Computed values

At the r2SCAN on HSE06 geometries level, a Sb–Si defect pair (Sb_Si–Si_i) in Si (charge 0, spin 1/2, about Cs symmetry, nucleus: Si with 4 Si at 2.33 to 2.40 Å, 3.21 Å from the atom with the most spin, mean of 2 alike) (remark: the isotropic part lacks core polarization) shows an isotropic hyperfine interaction with the ²⁹Si nucleus of -24.2 MHz and an axial component b of the ²⁹Si hyperfine tensor (A∥ = a + 2b) of -1.15 MHz.
At the r2SCAN on HSE06 geometries level, an O–vacancy defect pair (O_C–V_C) in 4H-SiC (4H polytype, charge -1, spin 1/2, on the hexagonal site of C and the quasi-cubic site of C, about Cs symmetry, nucleus: Si with 4 C at 1.88 to 1.92 Å, 4.15 Å from the atom with the most spin) (remark: the isotropic part lacks core polarization) shows an isotropic hyperfine interaction with the ²⁹Si nucleus of -29.0 MHz and an axial component b of the ²⁹Si hyperfine tensor (A∥ = a + 2b) of -0.14 MHz.